Relaxed structures from a DFT study of these cases:
- (cyclopentadienyl)indium adsorbed on a full inhibitor layer of butanethiol (bound by BuSH → C4H9S* + ½ H2; 5.9 per nm²) on bare Mo(110)
- the reaction [C4H9S]* + InCp → C5H5* + [C4H9S]In (InCp = (cyclopentadienyl)indium) at a full inhibitor layer of butanethiol (bound by BuSH → C4H9S* + ½ H2; 5.9 per nm²) on bare Mo(110)
- the reaction InCp → In* + C5H5* (InCp = (cyclopentadienyl)indium) at a full inhibitor layer of butanethiol (bound by BuSH → C4H9S* + ½ H2; 5.9 per nm²) on bare Mo(110)
- the reaction InCp → C5H4In* + H* (by C-H scission; InCp = (cyclopentadienyl)indium) at a full inhibitor layer of butanethiol (bound by BuSH → C4H9S* + ½ H2; 5.9 per nm²) on bare Mo(110)
- (cyclopentadienyl)indium adsorbed on a full inhibitor layer of butanethiol (bound by BuSH → C4H9S* + ½ H2; 5.9 per nm²), less one molecule per cell, on bare Mo(110)
- the reaction [C4H9S]* + InCp → C5H5* + [C4H9S]In (InCp = (cyclopentadienyl)indium) at a full inhibitor layer of butanethiol (bound by BuSH → C4H9S* + ½ H2; 5.9 per nm²), less one molecule per cell, on bare Mo(110)
- the reaction InCp → C5H4In* + H* (by C-H scission; InCp = (cyclopentadienyl)indium) at a full inhibitor layer of butanethiol (bound by BuSH → C4H9S* + ½ H2; 5.9 per nm²), less one molecule per cell, on bare Mo(110)

They can include metastable forms and reference structures, such as a clean host or a free molecule. Learned potentials proposed many of the starting structures, and made any amorphous part.

A slab (C41H86InMo88S9), relaxed in r2SCAN+rVV10 with the first 44 atoms held:
225
Lattice="12.9631 0 0 -6.1003 11.8623 0 0 0 32.5" pbc="T T F"
Mo 6.482 0 6
Mo 9.15 0.539 6
Mo 11.819 1.078 6
Mo 1.525 1.618 6
Mo 4.194 2.157 6
Mo 6.863 2.696 6
Mo 9.532 3.235 6
Mo -0.762 3.774 6
Mo 1.906 4.314 6
Mo 4.575 4.853 6
Mo 7.244 5.392 6
Mo -3.05 5.931 6
Mo -0.381 6.47 6
Mo 2.288 7.01 6
Mo 4.957 7.549 6
Mo 7.625 8.088 6
Mo -2.669 8.627 6
Mo 0 9.166 6
Mo 2.669 9.706 6
Mo 5.338 10.245 6
Mo -4.957 10.784 6
Mo -2.288 11.323 6
Mo 0 0 8.223
Mo 2.669 0.539 8.223
Mo 5.338 1.078 8.223
Mo 8.007 1.618 8.223
Mo 10.676 2.157 8.223
Mo 0.381 2.696 8.223
Mo 3.05 3.235 8.223
Mo 5.719 3.774 8.223
Mo 8.388 4.314 8.223
Mo -1.906 4.853 8.223
Mo 0.763 5.392 8.223
Mo 3.431 5.931 8.223
Mo 6.1 6.47 8.223
Mo 8.769 7.01 8.223
Mo -1.525 7.549 8.223
Mo 1.144 8.088 8.223
Mo 3.813 8.627 8.223
Mo 6.482 9.166 8.223
Mo -3.813 9.706 8.223
Mo -1.144 10.245 8.223
Mo 1.525 10.784 8.223
Mo 4.194 11.323 8.223
Mo 9.146 0.543 10.427
Mo 11.8 1.117 10.399
Mo 6.819 2.695 10.425
Mo 4.529 4.858 10.413
Mo -0.402 6.473 10.419
Mo 4.985 7.556 10.448
Mo -2.692 8.625 10.423
Mo 2.672 9.721 10.4
Mo 5.361 10.222 10.413
Mo -4.964 10.773 10.41
Mo 1.55 1.633 10.462
Mo 4.184 2.124 10.463
Mo 9.541 3.246 10.519
Mo -0.767 3.781 10.521
Mo 1.909 4.314 10.45
Mo 7.264 5.376 10.455
Mo 9.898 5.919 10.497
Mo 2.275 7.02 10.472
Mo 7.625 8.086 10.458
Mo 0.016 9.18 10.461
Mo -2.253 11.347 10.514
Mo 0.387 11.845 10.505
Mo 12.953 0.001 12.494
Mo 8.024 1.636 12.53
Mo 5.707 3.795 12.506
Mo 4.237 11.271 12.513
Mo 2.584 0.469 12.623
Mo 0.352 2.665 12.604
Mo 3.507 5.957 12.592
Mo 6.091 6.486 12.599
Mo 8.805 6.939 12.643
Mo -1.398 7.485 12.61
Mo 1.206 8.138 12.576
Mo 3.892 8.644 12.61
Mo -3.762 9.631 12.607
Mo -1.169 10.148 12.634
Mo 10.619 2.064 12.745
Mo 0.843 5.407 12.714
Mo 6.529 9.226 12.732
Mo 1.563 10.789 12.724
Mo 3.021 3.224 12.762
Mo 8.254 4.285 12.822
Mo -1.87 4.753 12.766
Mo 5.384 1.109 13.013
H 2.745 7.579 13.595
C 0.26 6.958 14.22
S 9.227 0.526 14.326
S -5.28 10.755 14.392
S 3.454 1.613 14.519
S 6.631 2.861 14.489
S -1.16 3.106 14.537
S 2.42 4.83 14.486
S 5.32 7.926 14.451
S -0.088 11.157 14.536
H -1.312 5.387 14.591
C -1.078 6.483 14.617
S 8.968 5.678 14.735
In -2.742 8.573 14.925
C 0.776 7.655 15.381
H 1.722 8.177 15.413
H 5.765 10.803 15.761
H 1.548 1.538 15.907
H 5.714 4.572 15.914
H 0.566 5.07 15.931
H 4.767 3.104 15.968
C 5.781 3.492 16.036
H 6.923 5.758 16.032
C -1.324 6.972 15.991
H 7.764 7.293 15.989
H 3.521 8.072 15.983
C 6.801 11.046 16.002
H 2.569 0.115 16.149
H 7.706 0.836 16.096
C 8.795 0.776 16.112
C 2.57 1.205 16.106
H 10.083 3.475 16.141
C 1.548 4.64 16.116
C 7.895 6.22 16.148
C 4.59 8.218 16.149
H -1.807 10.674 16.102
H -0.007 0.264 16.15
C 11.169 3.47 16.248
H 1.43 3.564 16.235
C -0.867 11.226 16.224
H 5.004 0.42 16.32
H 9.18 1.765 16.358
H -1.485 4.499 16.442
C -0.138 7.622 16.411
H 4.755 9.276 16.353
H -2.013 6.491 16.671
H 2.655 10.645 16.91
H 4.236 11.4 16.962
H 4.815 6.304 17.087
H 2.292 6.36 17.145
H 7.143 9.22 17.077
C 3.17 11.592 17.097
H 11.322 1.552 17.233
H 7.555 3.296 17.233
H 0.554 9.907 17.175
C 7.333 10.289 17.2
H 3.095 2.896 17.334
C 6.485 3.067 17.306
C 2.153 5.294 17.339
C 5.069 7.348 17.29
H -4.54 10.392 17.261
C 3.121 1.808 17.384
H 6.419 1.978 17.413
C -1.309 2.585 17.373
H -0.214 2.561 17.371
H 9.445 5.312 17.354
H 6.154 7.396 17.386
H 0 8.039 17.4
C -0.117 10.725 17.44
H 4.17 1.535 17.523
C 8.551 5.927 17.505
H 3.138 4.878 17.582
H -3.526 7.889 17.644
H 0.507 11.522 17.847
H 7.887 5.318 18.123
H -1.725 9.462 18.1
H 0.201 5.478 18.175
C 8.928 7.173 18.302
H 5.99 4.812 18.446
H 5.61 10.673 18.419
H 12.943 0.03 18.528
C 9.012 0.223 18.527
H 1.296 1.648 18.506
C 1.176 5.098 18.5
H 3.358 7.779 18.532
C -1.111 10.272 18.512
C 6.692 10.812 18.483
H 2.327 0.244 18.624
H 8.019 0.68 18.573
C 2.339 1.338 18.606
H 4.845 3.51 18.632
C 5.914 3.727 18.555
H 8.013 7.674 18.631
C 4.45 7.804 18.608
H 9.704 1.038 18.742
H 10.06 3.115 18.718
C 11.156 3.134 18.713
H 1.043 4.024 18.672
H -1.802 11.097 18.723
H -1.533 4.191 18.781
H 4.712 8.853 18.765
H -2.181 6.489 19.193
H 2.416 10.147 19.368
C -3.161 6.863 19.507
H 0.225 8.979 19.635
C 3.022 11.022 19.61
H 4.589 5.947 19.723
H 1.67 6.854 19.675
H 4.051 10.684 19.744
C 6.621 3.281 19.827
H 7.692 3.501 19.777
C 1.564 5.775 19.805
C 4.909 6.986 19.807
H 6.946 9.118 19.822
C -0.449 9.824 19.806
H -4.653 10.233 19.809
C 7.218 10.173 19.759
H 11.474 1.33 19.897
C 2.906 1.864 19.916
C 11.699 2.399 19.932
H 2.892 2.957 19.943
H 6 6.984 19.887
H 6.516 2.202 19.975
H -0.178 2.502 20.001
H 3.943 1.544 20.053
H 9.345 6.097 20.142
H -2.994 7.75 20.121
H 2.511 5.395 20.192
H 0.143 10.63 20.246
H -1.189 9.51 20.544
H 0.802 5.607 20.57
H 6.815 10.671 20.645
H 2.681 11.411 20.573
H 6.216 3.781 20.71
H 4.504 7.385 20.74
H 2.33 1.503 20.771
H 11.271 2.799 20.854

A slab (C36H81Mo88S9), relaxed in r2SCAN+rVV10 with the first 44 atoms held:
214
Lattice="12.9631 0 0 -6.1003 11.8623 0 0 0 27.5" pbc="T T F"
Mo 6.482 0 6
Mo 9.15 0.539 6
Mo 11.819 1.078 6
Mo 1.525 1.618 6
Mo 4.194 2.157 6
Mo 6.863 2.696 6
Mo 9.532 3.235 6
Mo -0.762 3.774 6
Mo 1.906 4.314 6
Mo 4.575 4.853 6
Mo 7.244 5.392 6
Mo -3.05 5.931 6
Mo -0.381 6.47 6
Mo 2.288 7.01 6
Mo 4.957 7.549 6
Mo 7.625 8.088 6
Mo -2.669 8.627 6
Mo 0 9.166 6
Mo 2.669 9.706 6
Mo 5.338 10.245 6
Mo -4.957 10.784 6
Mo -2.288 11.323 6
Mo 0 0 8.223
Mo 2.669 0.539 8.223
Mo 5.338 1.078 8.223
Mo 8.007 1.618 8.223
Mo 10.676 2.157 8.223
Mo 0.381 2.696 8.223
Mo 3.05 3.235 8.223
Mo 5.719 3.774 8.223
Mo 8.388 4.314 8.223
Mo -1.906 4.853 8.223
Mo 0.763 5.392 8.223
Mo 3.431 5.931 8.223
Mo 6.1 6.47 8.223
Mo 8.769 7.01 8.223
Mo -1.525 7.549 8.223
Mo 1.144 8.088 8.223
Mo 3.813 8.627 8.223
Mo 6.482 9.166 8.223
Mo -3.813 9.706 8.223
Mo -1.144 10.245 8.223
Mo 1.525 10.784 8.223
Mo 4.194 11.323 8.223
Mo 1.544 1.632 10.425
Mo 4.187 2.174 10.434
Mo 6.851 2.727 10.437
Mo 1.884 4.348 10.434
Mo 7.606 8.088 10.435
Mo 2.648 9.719 10.428
Mo 5.341 10.22 10.426
Mo -2.318 11.335 10.429
Mo 0.401 11.842 10.424
Mo 9.147 0.526 10.453
Mo 11.834 1.065 10.479
Mo 9.549 3.227 10.477
Mo -0.778 3.779 10.478
Mo 4.572 4.858 10.463
Mo 7.255 5.367 10.453
Mo -3.049 5.957 10.452
Mo -0.414 6.486 10.454
Mo 2.294 6.997 10.452
Mo 4.959 7.529 10.451
Mo -2.679 8.625 10.474
Mo 0.003 9.16 10.458
Mo -4.952 10.795 10.484
Mo 5.383 1.026 12.524
Mo -1.12 10.235 12.535
Mo 8.013 1.574 12.555
Mo 0.403 2.655 12.603
Mo 3.046 3.234 12.552
Mo 8.375 4.333 12.647
Mo 0.826 5.389 12.633
Mo 6.09 6.453 12.591
Mo 8.79 6.998 12.631
Mo 1.171 8.06 12.577
Mo 3.807 8.613 12.556
Mo 4.232 11.278 12.589
Mo -6.1 11.861 12.567
Mo 2.749 0.521 12.725
Mo 10.636 2.104 12.713
Mo 5.771 3.704 12.742
Mo -1.857 4.836 12.65
Mo 3.431 5.934 12.726
Mo -1.521 7.566 12.746
Mo 6.5 9.183 12.657
Mo -3.907 9.7 12.664
Mo 1.526 10.768 12.794
S 4.192 2.129 14.32
S 9.017 0.401 14.395
S -1.1 3.319 14.404
S 5.204 7.889 14.36
S 0.083 9.38 14.406
S -2.849 6.557 14.604
S 7.252 3.735 14.738
S 2.12 5.145 14.686
S -3.435 10.959 14.719
H 1.176 0.753 15.611
H 7.193 6.024 15.571
H 7.273 11.021 15.67
H 2.285 7.315 15.774
H -3.016 8.63 15.843
C -4.762 11.563 15.87
C 6.932 5.052 15.999
H -0.26 11.116 15.96
C 3.936 2.521 16.109
H 3.953 3.611 16.121
C 1.87 6.352 16.071
C -3.132 7.584 16.134
C -0.261 10.033 16.113
C 8.729 0.734 16.205
C -1.581 3.132 16.172
H 5.854 5.039 16.191
H 0.789 6.473 16.18
C 4.861 8.087 16.171
H 3.904 8.615 16.2
H 8.734 1.826 16.254
H 11.306 2.057 16.341
H 2.911 2.206 16.325
H 10.39 3.582 16.252
H -1.288 9.737 16.334
H 7.703 0.403 16.383
H 8.779 7.418 16.383
H 4.712 7.07 16.535
H 5.954 2.098 16.701
H 5.958 9.855 16.707
H 6.889 8.372 16.844
H 10.733 0.268 16.873
H 0.414 3.336 16.915
H -0.495 4.834 16.9
H 1.735 9.768 16.856
H 8.79 4.847 17.046
H -1.183 7.332 16.994
C 5.896 8.805 17.008
C 4.938 1.939 17.08
C -0.576 3.763 17.111
H 3.565 5.578 17.142
C 9.697 0.128 17.204
H 4.795 0.857 17.174
C 0.704 9.601 17.19
C 7.72 4.74 17.26
C 2.505 5.789 17.332
C -2.231 7.184 17.281
H 3.451 10.907 17.277
C -4.271 11.418 17.304
H -3.185 11.576 17.318
H 0.61 8.528 17.371
H 7.566 3.688 17.534
H -2.343 6.112 17.487
H 2.056 4.817 17.562
H -4.429 10.392 17.652
H 1.354 1.561 17.888
H 7.5 6.671 18.18
H 0.1 0.406 18.257
C 1.186 0.546 18.265
H 4.982 3.685 18.322
H 2.809 7.686 18.291
H -2.44 9.046 18.341
H 0.568 11.447 18.267
H 9.604 1.873 18.447
C 4.776 2.616 18.441
C 7.343 5.621 18.444
C 2.39 6.707 18.54
C -2.54 7.975 18.55
C 5.5 8.698 18.481
C 0.444 10.38 18.478
C 9.476 0.791 18.567
C -0.97 3.538 18.568
H 6.269 5.516 18.639
H 4.529 9.188 18.618
H -1.119 2.467 18.731
H 5.338 7.644 18.726
H 3.728 2.548 18.757
H -1.942 4.011 18.756
H 1.331 6.883 18.756
H -3.59 7.818 18.818
H -0.605 10.257 18.771
H 8.433 0.646 18.863
H 6.727 2.085 19.219
H 6.653 10.356 19.247
H 2.399 10.009 19.331
H 1.022 3.558 19.41
H 0.223 5.13 19.431
H 7.482 8.805 19.351
C 6.509 9.295 19.444
H 11.436 0.465 19.451
C 5.677 2.037 19.522
H 9.202 5.396 19.531
H -0.597 7.73 19.47
C 0.06 4.058 19.557
H 4.134 5.948 19.581
C 1.35 9.977 19.632
C 10.384 0.294 19.683
C 1.732 0.436 19.683
H 2.809 0.628 19.692
H 5.438 0.989 19.716
C 8.129 5.282 19.702
C -1.65 7.585 19.72
C 3.078 6.15 19.778
H 4.16 11.088 19.86
H 7.951 4.248 20.008
H -1.781 6.532 19.98
H 1.142 8.961 19.971
H 2.621 5.209 20.094
H -4.523 11.299 20.095
H 1.26 1.155 20.357
H 5.576 2.583 20.463
H 7.856 5.932 20.538
H 6.18 9.19 20.481
H 1.23 10.645 20.488
H 10.167 0.812 20.62
H -0.251 3.886 20.59
H 3.025 6.848 20.617
H -1.866 8.179 20.61

A slab (C37H77Mo88S8), relaxed in r2SCAN+rVV10 with the first 44 atoms held:
210
Lattice="12.9631 0 0 -6.1003 11.8623 0 0 0 32.5" pbc="T T F"
Mo 6.482 0 6
Mo 9.15 0.539 6
Mo 11.819 1.078 6
Mo 1.525 1.618 6
Mo 4.194 2.157 6
Mo 6.863 2.696 6
Mo 9.532 3.235 6
Mo -0.762 3.774 6
Mo 1.906 4.314 6
Mo 4.575 4.853 6
Mo 7.244 5.392 6
Mo -3.05 5.931 6
Mo -0.381 6.47 6
Mo 2.288 7.01 6
Mo 4.957 7.549 6
Mo 7.625 8.088 6
Mo -2.669 8.627 6
Mo 0 9.166 6
Mo 2.669 9.706 6
Mo 5.338 10.245 6
Mo -4.957 10.784 6
Mo -2.288 11.323 6
Mo 0 0 8.223
Mo 2.669 0.539 8.223
Mo 5.338 1.078 8.223
Mo 8.007 1.618 8.223
Mo 10.676 2.157 8.223
Mo 0.381 2.696 8.223
Mo 3.05 3.235 8.223
Mo 5.719 3.774 8.223
Mo 8.388 4.314 8.223
Mo -1.906 4.853 8.223
Mo 0.763 5.392 8.223
Mo 3.431 5.931 8.223
Mo 6.1 6.47 8.223
Mo 8.769 7.01 8.223
Mo -1.525 7.549 8.223
Mo 1.144 8.088 8.223
Mo 3.813 8.627 8.223
Mo 6.482 9.166 8.223
Mo -3.813 9.706 8.223
Mo -1.144 10.245 8.223
Mo 1.525 10.784 8.223
Mo 4.194 11.323 8.223
Mo 9.146 0.531 10.447
Mo 1.53 1.611 10.446
Mo 4.178 2.165 10.45
Mo 6.839 2.723 10.434
Mo 1.894 4.353 10.432
Mo 7.252 5.372 10.448
Mo -3.054 5.955 10.45
Mo -0.409 6.485 10.45
Mo 4.97 7.536 10.449
Mo 7.616 8.09 10.442
Mo 2.644 9.718 10.405
Mo 5.352 10.235 10.444
Mo -2.305 11.333 10.409
Mo 0.394 11.841 10.423
Mo 11.823 1.077 10.469
Mo 9.552 3.231 10.477
Mo -0.774 3.78 10.475
Mo 4.562 4.858 10.468
Mo 2.296 6.995 10.457
Mo -2.669 8.62 10.461
Mo 0.003 9.163 10.457
Mo -4.937 10.769 10.477
Mo 5.354 1.02 12.537
Mo 7.99 1.579 12.546
Mo 3.811 8.623 12.528
Mo -1.132 10.244 12.543
Mo 4.17 11.253 12.541
Mo 0.389 2.725 12.564
Mo 3.068 3.246 12.57
Mo 8.376 4.327 12.646
Mo 0.84 5.399 12.642
Mo 6.13 6.45 12.569
Mo 8.794 6.965 12.607
Mo 1.152 8.075 12.571
Mo -3.853 9.761 12.619
Mo 12.947 0.025 12.653
Mo 10.602 2.089 12.727
Mo 5.771 3.728 12.709
Mo -1.865 4.828 12.656
Mo -1.522 7.551 12.725
Mo 2.661 0.502 12.79
Mo 3.444 5.955 12.78
Mo 6.522 9.163 12.78
Mo 1.525 10.779 12.765
S 4.126 2.019 14.344
S 9.098 0.507 14.383
S -1.1 3.331 14.399
S 4.934 7.636 14.375
S 0.127 9.439 14.412
S -2.823 6.578 14.613
S 7.217 3.713 14.716
S 2.107 5.054 14.68
C -5.029 9.848 14.666
C 6.623 10.514 14.736
C -3.997 10.954 14.684
C 1.338 0.353 14.765
C 12.901 0.065 14.865
H 5.738 10.058 15.144
H 12.156 0.752 15.231
H 1.725 1.266 15.194
H 8.12 8.976 15.276
H -3.117 10.828 15.31
H 7.383 5.983 15.587
H -2.717 8.708 15.777
H 1.945 7.176 15.861
H -0.001 11.239 15.936
C 7.093 5.023 16.02
H 4.318 9.28 15.977
C 4.032 2.529 16.128
H 4.208 3.604 16.068
C -2.916 7.69 16.116
C 4.621 8.239 16.125
C -0.054 10.163 16.12
C 8.877 0.951 16.182
H 8.87 2.043 16.166
C -1.285 3.577 16.23
C 1.806 6.134 16.16
H -1.372 4.661 16.329
H 6.04 5.078 16.317
H 7.866 0.622 16.432
H 2.992 2.382 16.435
H 0.751 5.998 16.418
H -1.071 9.923 16.438
H 10.725 3.13 16.515
H 9.008 7.628 16.453
H 3.744 7.7 16.464
H 6.728 8.295 16.546
H 6.008 1.889 16.642
H 0.817 3.359 16.579
H 10.919 0.561 16.728
H 1.977 9.842 16.731
H 9.025 4.607 16.822
H -0.944 7.364 16.891
H -0.12 1.947 17.037
C -0.123 3.043 17.045
H 3.759 5.74 16.97
C 9.914 0.394 17.13
C 5.003 1.866 17.079
C 5.79 8.109 17.078
C 0.967 9.705 17.138
H 4.734 0.815 17.235
C 7.987 4.607 17.177
C -1.982 7.267 17.228
H 3.7 11.171 17.219
C 2.712 5.693 17.299
H 0.852 8.633 17.325
H 7.756 3.57 17.452
H 2.525 4.636 17.51
H -2.139 6.207 17.456
H 5.849 7.084 17.452
H 5.606 10.103 17.825
H 5.257 3.666 18.218
H 8.106 6.515 18.167
C 5.68 9.093 18.238
H 0.936 11.552 18.224
H -2.105 9.144 18.287
H 9.891 2.134 18.387
C 4.997 2.618 18.411
C 7.88 5.475 18.423
H 2.666 7.566 18.359
C 0.816 10.487 18.441
C 9.824 1.047 18.51
C -0.189 3.553 18.485
H -0.126 4.648 18.474
C -2.202 8.074 18.506
C 2.544 6.5 18.58
H 7.796 9.229 18.655
H 3.977 2.629 18.811
H 6.844 5.47 18.786
H -3.233 7.93 18.845
H 4.748 8.91 18.786
H -0.209 10.374 18.812
H 8.839 0.854 18.945
H -1.168 3.31 18.913
H 1.519 6.382 18.948
H 11.898 0.674 19.015
H 1.897 3.242 18.979
H 6.969 2.024 19.081
H 9.847 4.984 19.189
C 6.865 9.029 19.191
H 2.828 10.126 19.159
H 4.563 6.244 19.326
H -0.205 7.826 19.304
H 0.855 1.893 19.416
C 0.911 2.983 19.369
C 10.908 0.568 19.466
C 5.942 2.043 19.455
C 8.809 5.001 19.533
C 1.8 10.075 19.527
C -1.24 7.681 19.618
H 5.666 1.02 19.721
C 3.534 6.093 19.665
H 6.951 8.044 19.657
H 4.676 11.377 19.72
H 8.552 3.987 19.85
H 3.424 5.037 19.923
H -1.36 6.627 19.883
H 1.621 9.052 19.862
H 6.774 9.77 19.989
H 10.901 1.139 20.397
H 5.933 2.642 20.368
H 0.846 3.366 20.389
H 8.759 5.649 20.411
H 1.727 10.729 20.399
H -1.401 8.273 20.521
H 3.395 6.679 20.576

A molecule (C4H9InS), relaxed in r2SCAN+rVV10:
15
C4H9InS
C 0.383 -0.672 1.978
C 0.152 0.175 0.735
C -0.26 -0.652 -0.474
C -0.549 0.174 -1.721
S 0.947 0.952 -2.46
H -0.52 -1.219 2.256
H 1.173 -1.405 1.804
H 0.679 -0.06 2.831
H 1.066 0.728 0.493
H -0.627 0.923 0.938
H 0.52 -1.385 -0.702
H -1.166 -1.218 -0.226
H -1.307 0.934 -1.486
H -0.979 -0.45 -2.505
In 0.486 3.174 -1.46

A slab (C37H77InMo88S8), relaxed in r2SCAN+rVV10 with the first 44 atoms held:
211
Lattice="12.9631 0 0 -6.1003 11.8623 0 0 0 30" pbc="T T F"
Mo 6.482 0 6
Mo 9.15 0.539 6
Mo 11.819 1.078 6
Mo 1.525 1.618 6
Mo 4.194 2.157 6
Mo 6.863 2.696 6
Mo 9.532 3.235 6
Mo -0.762 3.774 6
Mo 1.906 4.314 6
Mo 4.575 4.853 6
Mo 7.244 5.392 6
Mo -3.05 5.931 6
Mo -0.381 6.47 6
Mo 2.288 7.01 6
Mo 4.957 7.549 6
Mo 7.625 8.088 6
Mo -2.669 8.627 6
Mo 0 9.166 6
Mo 2.669 9.706 6
Mo 5.338 10.245 6
Mo -4.957 10.784 6
Mo -2.288 11.323 6
Mo 0 0 8.223
Mo 2.669 0.539 8.223
Mo 5.338 1.078 8.223
Mo 8.007 1.618 8.223
Mo 10.676 2.157 8.223
Mo 0.381 2.696 8.223
Mo 3.05 3.235 8.223
Mo 5.719 3.774 8.223
Mo 8.388 4.314 8.223
Mo -1.906 4.853 8.223
Mo 0.763 5.392 8.223
Mo 3.431 5.931 8.223
Mo 6.1 6.47 8.223
Mo 8.769 7.01 8.223
Mo -1.525 7.549 8.223
Mo 1.144 8.088 8.223
Mo 3.813 8.627 8.223
Mo 6.482 9.166 8.223
Mo -3.813 9.706 8.223
Mo -1.144 10.245 8.223
Mo 1.525 10.784 8.223
Mo 4.194 11.323 8.223
Mo 9.149 0.545 10.449
Mo 11.795 1.103 10.427
Mo 1.54 1.597 10.444
Mo 6.835 2.722 10.445
Mo 1.881 4.335 10.433
Mo 7.249 5.382 10.443
Mo 9.902 5.948 10.437
Mo -2.645 8.611 10.443
Mo 2.664 9.722 10.447
Mo 5.363 10.224 10.426
Mo -2.306 11.336 10.429
Mo 0.394 11.844 10.439
Mo 4.182 2.157 10.461
Mo 9.54 3.233 10.463
Mo -0.774 3.773 10.459
Mo 4.551 4.854 10.466
Mo -0.374 6.468 10.474
Mo 2.296 7.003 10.46
Mo 4.966 7.546 10.466
Mo 7.609 8.093 10.451
Mo 0.017 9.165 10.468
Mo -4.949 10.781 10.454
Mo 7.984 1.61 12.548
Mo -0.008 0.03 12.567
Mo 5.323 1.049 12.574
Mo 0.38 2.655 12.574
Mo 3.068 3.245 12.602
Mo 8.393 4.331 12.65
Mo -1.933 4.804 12.581
Mo 6.135 6.495 12.598
Mo 8.787 6.974 12.639
Mo 1.13 8.06 12.626
Mo 3.859 8.656 12.583
Mo -3.768 9.712 12.558
Mo -1.131 10.239 12.592
Mo 4.23 11.277 12.572
Mo 10.651 2.125 12.705
Mo 5.76 3.753 12.709
Mo 0.805 5.411 12.665
Mo 3.396 5.889 12.665
Mo -1.539 7.554 12.695
Mo 6.526 9.186 12.707
Mo 1.549 10.804 12.74
Mo 2.656 0.513 12.778
S 9.193 0.558 14.337
S -0.452 4.05 14.345
S 4.005 1.974 14.394
S 4.609 7.214 14.362
S 0.233 9.524 14.43
S -5.095 10.682 14.353
S 7.231 3.696 14.708
S -2.836 6.776 14.666
H 7.463 5.966 15.568
H -2.797 9.024 15.616
C 7.243 4.999 16.029
C -2.991 8.029 16.03
H 0.434 11.319 15.966
H 4.187 3.626 16.065
C 0.236 10.258 16.138
C 9.256 0.627 16.185
H 11.355 1.084 16.213
C 4.007 2.552 16.167
C -0.345 4.209 16.179
H 1.757 4.647 16.224
C 4.26 7.039 16.167
C -5.417 10.672 16.18
H 0.728 6.065 16.291
H 3.208 7.309 16.285
H 6.485 10.916 16.281
H 4.378 5.979 16.403
H -4.035 7.979 16.356
H 8.306 1.074 16.492
H 6.013 1.903 16.518
H 2.99 2.402 16.537
H 10.307 2.468 16.491
H -0.283 3.184 16.545
H -1.3 4.643 16.489
H 6.237 5.029 16.455
H 7.707 9.647 16.515
H -0.792 10.157 16.494
H 3.19 11.447 16.506
H 1.317 0.809 16.613
H 9.266 4.675 16.624
H -3.483 11.488 16.623
C 10.437 1.406 16.722
C 0.828 5.036 16.658
H 6.222 7.739 16.657
H 4.974 8.97 16.75
H 2.227 9.638 16.655
H -1.016 7.74 16.805
C -4.529 11.648 16.919
C 5.054 1.905 17.049
C 5.189 7.918 16.979
C 8.269 4.605 17.076
C 1.226 9.645 17.104
H 4.793 0.859 17.246
C -2.05 7.663 17.162
H 8.123 3.549 17.341
H 0.97 8.595 17.288
H -2.199 6.607 17.419
H 5.505 3.703 18.127
H 8.382 6.496 18.108
C 10.566 1.192 18.23
C 0.895 5.01 18.184
H -2.08 9.564 18.188
H 1.431 11.48 18.194
H 10.746 0.125 18.417
H -0.331 1.824 18.397
C 5.197 2.677 18.361
H 3.012 5.419 18.399
C 8.22 5.44 18.351
H 1.995 6.856 18.413
C -2.238 8.503 18.421
C 1.233 10.427 18.416
C -4.669 11.483 18.43
H 0.976 3.97 18.521
C 5.078 7.677 18.48
H -0.051 5.388 18.59
H 9.607 1.422 18.711
C 2.054 5.817 18.744
H 5.324 6.63 18.694
H -4.396 10.458 18.695
H -5.722 11.601 18.711
H 4.22 2.757 18.849
H -1.498 3.088 18.77
H 7.217 5.376 18.789
H 4.044 7.817 18.8
H -3.279 8.423 18.758
H 7.185 1.965 18.851
C 11.668 2.021 18.871
H 10.26 5.024 18.948
H 0.23 10.396 18.855
H 3.352 0.435 19.011
H 2.056 1.632 18.953
H 7.041 8.439 19.004
H 3.263 9.964 19.005
H 5.76 9.646 19.071
C 2.291 0.597 19.218
H -0.268 8.096 19.237
C 6.2 2.052 19.32
C 5.992 8.597 19.274
C 9.252 4.973 19.369
C 2.254 9.924 19.424
H 5.89 1.047 19.619
C -1.314 8.074 19.554
H 9.071 3.933 19.655
H 2.055 8.889 19.713
H 2.061 5.815 19.836
H 11.771 1.798 19.936
H -1.541 7.053 19.87
H 6.315 2.652 20.225
H 2.142 0.487 20.294
H 9.245 5.582 20.275
H 2.248 10.53 20.333
H 5.894 8.436 20.35
H -1.423 8.719 20.428
H -4.934 10.043 20.91
H 7.985 7.377 21.181
C -4.284 9.462 21.547
C 8.654 8.053 21.693
C -3.246 9.967 22.368
H -2.959 11.004 22.463
C -3.29 7.688 22.605
H -3.039 6.681 22.908
C -2.633 8.87 23.023
H -1.794 8.924 23.701
In 7.908 9.019 23.997
